DFT results

Lu2Ni2Al (space group Immm) | r2SCAN + Boltzmann transport (remark: this method missed its lab check) | phonon-limited electrical resistivity along a at 673 K: 26.0 micro-ohm cm | b-axis phonon-limited resistivity at 673 K: 108 micro-ohm cm | c-axis phonon-limited resistivity at 673 K: 54.8 micro-ohm cm | directionally averaged electron-phonon resistivity at 673 K: 45.4 micro-ohm cm
MoCo2B4 (space group Immm) | PBEsol + Boltzmann transport (remark: the same calculation in r2SCAN missed its lab check) | phonon-limited electrical resistivity along a at 673 K: 27.4 micro-ohm cm | b-axis phonon-limited resistivity at 673 K: 24.5 micro-ohm cm | c-axis phonon-limited resistivity at 673 K: 38.6 micro-ohm cm | directionally averaged electron-phonon resistivity at 673 K: 29.1 micro-ohm cm